Calculated properties

monoclinic calcium orthovanadate (#12) by r²SCAN+U -> D_calc 3.46 g/cm^3, E_compound − E_competing phases 1 meV per atom [experimental value: Ca3V2O8 (II, trigonal, R3c): density = 3.172 g/cm³]
tetragonal MgCd₃Te₄ (#121) by r²SCAN+rVV10 -> D_calc 5.28 g/cm^3, E_compound − E_competing phases 2 meV per atom, atomisation energy per atom 2.62 eV atom⁻¹
Li3UO4 (I4/mmm) by r²SCAN+U -> D_calc 6.41 g/cm^3, E_compound − E_competing phases -35 meV per atom
Ta4NbMo3 (Pmmm) by DFT (r2SCAN) -> D_calc 13.52 g/cm^3, E_compound − E_competing phases 23 meV per atom, atomisation energy per atom 7.03 eV atom⁻¹, total DOS at the Fermi energy 0.92 per eV per atom
tetragonal MoCd₈Zn₇Si₁₆P₃₂ (#82) by DFT (r2SCAN) -> D_calc 3.74 g/cm^3, E_compound − E_competing phases 51 meV per atom, atomisation energy per atom 3.54 eV atom⁻¹
Nb3Ni2Si (Fd-3m) by DFT (r2SCAN) -> D_calc 8.12 g/cm^3, E_compound − E_competing phases 56 meV per atom, atomisation energy per atom 5.97 eV atom⁻¹, total DOS at the Fermi energy 0.71 per eV per atom
trigonal Sc₉Tl₃C₂ (#164) by r²SCAN+rVV10 -> D_calc 6.24 g/cm^3, E_compound − E_competing phases 7 meV per atom, atomisation energy per atom 4.95 eV atom⁻¹, total DOS at the Fermi energy 0.71 per eV per atom
PmAg3Te3 (R-3) by DFT (r2SCAN) -> D_calc 7.10 g/cm^3, E_compound − E_competing phases -4 meV per atom
ZnMn11O16 (C222) by r²SCAN+U -> D_calc 4.90 g/cm^3, E_compound − E_competing phases 0 meV per atom
rhombohedral Mg₄ZnSe₅ (#160) by DFT (r2SCAN) -> D_calc 3.62 g/cm^3, E_compound − E_competing phases 14 meV per atom, atomisation energy per atom 3.43 eV atom⁻¹
YMgSn (P-62m) by DFT (r2SCAN) -> D_calc 5.05 g/cm^3, E_compound − E_competing phases 70 meV per atom, atomisation energy per atom 3.63 eV atom⁻¹, total DOS at the Fermi energy 0.48 per eV per atom
langasite-type CTAS by DFT (r2SCAN) -> D_calc 4.02 g/cm^3, E_compound − E_competing phases 13 meV per atom, atomisation energy per atom 6.53 eV atom⁻¹ [experimental value: density = 4.04 g/cm³ (langasite type, single crystal, 298 K)]